First-principles data

Q: What does r2SCAN give for PtBe5 (F-43m)?
A: The ΔE_f is -0.5 eV per atom.

Q: What does r2SCAN give for YFeSi2 (P21/m)?
A: The ΔE_f is -0.6 eV per atom.

Q: What does r2SCAN+rVV10 give for Rb2CuRhBr6 (R-3)?
A: The ΔE_f is -1.1 eV per atom.

Task: estimate the r2SCAN+rVV10 result for Ca(SCN)2 (Immm).
Answer: ΔE_f -0.5 eV per atom